Task: estimate the LAK result for Sn2Sb2Te5 (No. 164) (remark: doubtful: it includes the strain energy of another functional's geometry).
Answer: E_form -0.07 eV atom⁻¹

Q: What does DFT (PBEsol) give for YAgTe2 (No. 122)?
A: The E_form is -0.67 eV atom⁻¹.

Task: estimate the PET-OMat-S (machine-learned potential) result for Al4Cu4NiCo (No. 8).
Answer: E_form -0.20 eV atom⁻¹

Task: estimate the hybrid DFT (HSE06) result for SrPb2Te3 (P-3m1).
Answer: E_form -0.95 eV atom⁻¹

Task: estimate the PET-OMAD-S (machine-learned potential) result for SrRbCl3 (No. 127).
Answer: E_form -2.30 eV atom⁻¹

Q: What does SOGGA give for SnCu2Zr (No. 194)?
A: The E_form is -0.36 eV atom⁻¹.

Q: What does vdW-DF3-opt2 give for InZr4Sc (No. 65)?
A: The E_form is -0.18 eV atom⁻¹.

Task: estimate the DFT-LDA result for MoBaF6 (No. 148) (remark: doubtful: it includes the strain energy of another functional's geometry).
Answer: E_form -3.14 eV atom⁻¹

Task: estimate the PET-OMat-S (machine-learned potential) result for Zn3Ni2Zr (No. 191).
Answer: E_form -0.34 eV atom⁻¹

Task: estimate the DFT (r2SCAN) result for Co2VTa (No. 11).
Answer: E_form -0.07 eV atom⁻¹

Q: What does DFT-LDA give for Zn2GaAl (C2/m) (remark: doubtful: it includes the strain energy of another functional's geometry)?
A: The E_form is 0.04 eV atom⁻¹.

Task: estimate the DFT-LDA result for SrIn (P63/mmc) (remark: doubtful: it includes the strain energy of another functional's geometry).
Answer: E_form -0.28 eV atom⁻¹

Task: estimate the DFT (PBEsol) result for Y3AsS (P21/m).
Answer: E_form -1.46 eV atom⁻¹

Task: estimate the MACE-MPA-0+D3(BJ) (machine-learned potential) result for Cs2SeCl2Br4 (I4/mmm).
Answer: E_form -1.34 eV atom⁻¹

Task: estimate the DFT (PBEsol) result for SnGaZn2 (No. 51).
Answer: E_form 0.08 eV atom⁻¹

Task: estimate the DFT (PBEsol) result for SnSi2 (No. 191).
Answer: E_form 0.35 eV atom⁻¹